Computed values

Compound; Functional; Remark; Result
Ru(0001)/LaOBr(001) interface; r²SCAN+rVV10; this method failed a lab check: a work of adhesion's change between two substrates; "interfacial cleavage energy 0.550 J m-2; adhesion work (no more than twice the surface energy of the metal) 0.551 J m-2; equilibrium contact angle 146 deg"
hexagonal YGa₂(101̄1)/trigonal Cs₂PtC₂(101̄0) interface, fit 2; r²SCAN+rVV10; this method failed a lab check: work of separation; work of separation (WoS) 0.379 J m-2
P-4m2 AlGaAs2(100) [zincblende (110)] on Fm-3m MgO(100); r²SCAN+rVV10; -; "work of separation (WoS) 0.559 J m-2; d_min (film–substrate) 1.89 Å; interface dipole potential step ΔV 2.39 eV"
orthorhombic LaRh(010)/cubic SrTiO₃(100) interface; r²SCAN+rVV10; this method failed a lab check: work of separation; work of separation (WoS) 2.77 J m-2
triclinic Ca₂V₂O₇(101)/monoclinic TaON(100) interface; r²SCAN+rVV10; -; "work of separation (WoS) 0.937 J m-2; d_min (film–substrate) 2.10 Å; interface dipole potential step ΔV -1.61 eV"
monoclinic ZnV₂O₆(001)/TiO₂(101) [P4₂/mnm] interface; r²SCAN+rVV10; -; "work of separation (WoS) 1.81 J m-2; d_min (film–substrate) 1.87 Å; interface dipole potential step ΔV -1.17 eV"
orthorhombic Rb₂PtS₂(001)/orthorhombic BaSiN₂(010) interface; r²SCAN+rVV10; -; "work of separation (WoS) 0.829 J m-2; d_min (film–substrate) 2.83 Å; interface dipole potential step ΔV -0.731 eV"
body-centered cubic K(100)/cubic K₂O(111) interface; r²SCAN+rVV10; this method failed a lab check: work of separation; work of separation (WoS) 0.213 J m-2
rhombohedral RhF₃(0001)/tetragonal Ca₃BN₃(110) interface; r²SCAN+rVV10; -; "work of separation (WoS) 3.09 J m-2; d_min (film–substrate) 1.84 Å; interface dipole potential step ΔV 3.67 eV"
tetragonal TeO₂(101)/hexagonal WSe₂(0001) interface; r²SCAN+rVV10; -; "work of separation (WoS) 0.274 J m-2; d_min (film–substrate) 3.32 Å; interface dipole potential step ΔV 0.0504 eV"
P21/c Pb2O3(10-1) on F-43m InP(110); r²SCAN+rVV10; -; "work of separation (WoS) 1.80 J m-2; d_min (film–substrate) 1.56 Å; interface dipole potential step ΔV 0.418 eV"
monoclinic Gd₃BiO₃(100)/trigonal Mg₃Sb₂(0001) interface; r²SCAN+rVV10; -; "work of separation (WoS) 1.18 J m-2; d_min (film–substrate) 1.96 Å; interface dipole potential step ΔV -0.0558 eV"
Cmcm ZrSi2(010) on I4/mmm Ca4Sb2O(001); r²SCAN+rVV10; this method failed a lab check: work of separation; work of separation (WoS) 1.07 J m-2
tetragonal Cu₂CdGeSe₄(001)/cubic AlAs(100) interface; r²SCAN+rVV10; -; "work of separation (WoS) 1.43 J m-2; d_min (film–substrate) 2.34 Å; interface dipole potential step ΔV -1.15 eV"
ε-GaSe(0001)/trigonal BaMg₂Bi₂(0001) interface; r²SCAN+rVV10; -; "work of separation (WoS) 0.272 J m-2; d_min (film–substrate) 3.09 Å; interface dipole potential step ΔV -0.194 eV"
hexagonal Cd(0001)/body-centered cubic Mo(110) interface, fit 3; r²SCAN+rVV10; -; "work of separation (WoS) 2.73 J m-2; d_min (film–substrate) 2.87 Å; ΔΦ (film relative to the substrate) -0.801 eV"
Fm-3m Ni(110) on P42/mnm CrO2(100); r²SCAN+rVV10; -; "work of separation (WoS) 2.54 J m-2; d_min (film–substrate) 1.90 Å; ΔΦ (film relative to the substrate) -2.12 eV"
trigonal Nd₂O₂S(0001)/cubic GaAs(111)B interface; r²SCAN+rVV10; -; "work of separation (WoS) 1.02 J m-2; d_min (film–substrate) 1.82 Å; interface dipole potential step ΔV -0.772 eV"
tetragonal Sn(100)/hexagonal Nb₃S₄(112̄0) interface; r²SCAN+rVV10; -; "work of separation (WoS) 0.920 J m-2; d_min (film–substrate) 2.62 Å; ΔΦ (film relative to the substrate) -0.521 eV"
orthorhombic Rh₂S₃(100)/monoclinic Ga₂O₃(100) interface; r²SCAN+rVV10; -; "work of separation (WoS) 0.545 J m-2; d_min (film–substrate) 2.56 Å; interface dipole potential step ΔV 0.616 eV"
R-3m PdCoO2(0001) on Pnna SnWO4(100), fit 2; r²SCAN+rVV10; this method failed a lab check: work of separation; work of separation (WoS) 2.10 J m-2
t-ZrO₂(001)/tetragonal Cu₂HgSiTe₄(110) interface; r²SCAN+rVV10; -; "work of separation (WoS) 0.405 J m-2; d_min (film–substrate) 1.91 Å; interface dipole potential step ΔV 0.164 eV"
F-43m ZnS(110) on P-3m1 CaI2(0001); r²SCAN+rVV10; -; "work of separation (WoS) 0.190 J m-2; d_min (film–substrate) 3.64 Å; interface dipole potential step ΔV 0.323 eV"
monoclinic La₂Si₂O₇(001)/TiO₂(101) [P4₂/mnm] interface; r²SCAN+rVV10; -; "work of separation (WoS) 1.65 J m-2; d_min (film–substrate) 1.95 Å; interface dipole potential step ΔV -1.03 eV"